Calculated properties

When Ga on Mg's site next to Sc on Mg's site in MgO in Fm-3m (charge +1, spin 1/2, about C2v symmetry, nucleus: Mg with 6 O at 2.07 to 2.11 Å, 4.24 Å from the atom with the most spin, mean of 2 alike) is calculated with r2SCAN on HSE06 geometries (remark: this charge is never the stable one; the isotropic part lacks core polarization), the isotropic part of the ²⁵Mg hyperfine tensor is -6.26 MHz and the b(²⁵Mg) = (A∥ − a)/2 is -0.35 MHz.